{"formula": "SrV2O6", "sg": "C2/m, #12", "xc": "r²SCAN+D3(BJ)", "hole effective mass (harmonic mean over directions) [m_0]": 1.599}
{"formula": "Tl2ZnF4", "sg": "I4/mmm", "xc": "r²SCAN", "hole effective mass (harmonic mean over directions) [m_0]": 1.649}